Calculated properties

Compound & Symmetry & Case & Functional & Unit-cell parameter a [angstrom] & b [angstrom] & c [angstrom] & Density ρ [g/cm^3] & Mean nearest-neighbour distance [angstrom] & d_min(Hf–first shell) [angstrom] \\
\hline
HfTaSe4 & C2/m, No. 12 & -3% (001) biaxial strain & PBE+D3(BJ) & 13.24 & 3.453 & 6.239 & 8.715 & 2.602 & 2.631 \\